DFT results

| Compound | Symmetry | Method | Hole eff. mass (directional harmonic avg.) [m_0] |
|---|---|---|---|
| Hg3Zn5S7Se | P3m1 | GGA-PBEsol | 0.273 |